DFT results

According to r²SCAN+U, quasi-harmonic to first order, spinel MnFe2O4 (Fd-3m) has a mean linear thermal expansion at 300 K by r2SCAN+U of 6.4 10⁻⁶/K, a mean linear thermal expansion from 300 to 1000 K by r2SCAN+U of 7.8 10⁻⁶/K, a mean Grüneisen parameter at 300 K by r2SCAN+U of 1.10, a thermal pressure coefficient at 300 K by r2SCAN+U of 3.21 MPa/K, a thermal expansion along a at 300 K by r2SCAN+U of 6.4 10⁻⁶/K and a thermal expansion along b at 300 K by r2SCAN+U of 6.4 10⁻⁶/K. As measured, MnFe2O4 (Fd-3m) has a linear thermal expansion coefficient of 12.5 10⁻⁶/K (spinel, listed for 800 °C) and a linear thermal expansion coefficient of 12.5 10⁻⁶/K (spinel, mean value). According to r²SCAN+U, quasi-harmonic to first order, HfVO₄ (C2/m, monoclinic) has a mean linear thermal expansion at 300 K by r2SCAN+U of 1.8 10⁻⁶/K, a mean linear thermal expansion from 300 to 1000 K by r2SCAN+U of 3.0 10⁻⁶/K, a mean Grüneisen parameter at 300 K by r2SCAN+U of 0.34 and a thermal pressure coefficient at 300 K by r2SCAN+U of 0.81 MPa/K. At the r²SCAN+U, quasi-harmonic to first order level, BaMn2O4 (P21/m) shows a mean linear thermal expansion at 300 K by r2SCAN+U of 13.1 10⁻⁶/K, a mean linear thermal expansion from 300 to 1000 K by r2SCAN+U of 14.2 10⁻⁶/K, a mean Grüneisen parameter at 300 K by r2SCAN+U of 1.46 and a thermal pressure coefficient at 300 K by r2SCAN+U of 3.44 MPa/K. At the r²SCAN+U, quasi-harmonic to first order level, SrBi₃Fe₃TiO₁₂ (R3, rhombohedral) shows a mean linear thermal expansion at 300 K by r2SCAN+U of 8.3 10⁻⁶/K, a mean linear thermal expansion from 300 to 1000 K by r2SCAN+U of 9.2 10⁻⁶/K, a mean Grüneisen parameter at 300 K by r2SCAN+U of 1.00 and a thermal pressure coefficient at 300 K by r2SCAN+U of 2.71 MPa/K. According to r²SCAN+U, quasi-harmonic to first order, monoclinic nickel(II) tungstate has a mean linear thermal expansion at 300 K by r2SCAN+U of 6.9 10⁻⁶/K, a mean linear thermal expansion from 300 to 1000 K by r2SCAN+U of 8.2 10⁻⁶/K, a mean Grüneisen parameter at 300 K by r2SCAN+U of 1.24 and a thermal pressure coefficient at 300 K by r2SCAN+U of 3.50 MPa/K.